Computed values

Calculations on a Br dopant on an O site (Br_O) in B-Ta2O5 (4e Wyckoff site, 2 Ta neighbours, mean distance 1.91 Å) with DFT-r2SCAN yield a Q_Bader(Br), q = +3 of 0.34 e and a Q_Bader(Br), q = +1 of -0.51 e.
Calculations on Br on N's site in InAl7N8 (Cm) (an ordered alloy, on the 2a site with 4 Al neighbours at a mean 1.94 Å) with DFT-r2SCAN yield a Q_Bader(Br), q = +2 of -0.94 e.
With r2SCAN+rVV10, we obtain for Br on Se's site in 2H-MoSe2 (P63/mmc) a Q_Bader(Br), q = +1 of -0.40 e, a Q_Bader(Br), q = 0 of -0.45 e and a Q_Bader(Br), q = -1 of -0.50 e.
With DFT-r2SCAN, we obtain for Br on a lattice site (Br_Ge) in diamond-cubic Ge a Q_Bader(Br), q = +2 of -0.44 e, a Q_Bader(Br), q = +1 of -0.42 e, a Q_Bader(Br), q = 0 of -0.46 e and a Q_Bader(Br), q = -1 of -0.55 e.
Calculations on Br on O's site in bixbyite In2O3 (Ia-3) with DFT-r2SCAN yield a Q_Bader(Br), q = +1 of -0.52 e.
Calculations on a Br dopant on a Se site (Br_Se) in α-GeSe with r2SCAN+rVV10 yield a Q_Bader(Br), q = +1 of -0.51 e and a Q_Bader(Br), q = -1 of -0.56 e.
With DFT-r2SCAN, we obtain for a Br dopant on an O site (Br_O) in HfZrO4 (P-1) (ordered alloy, host site 2i (neighbors: 1 × Hf, 2 × Zr, 1 × O, ⟨d⟩ = 2.20 Å)) a Q_Bader(Br), q = +1 of -0.59 e.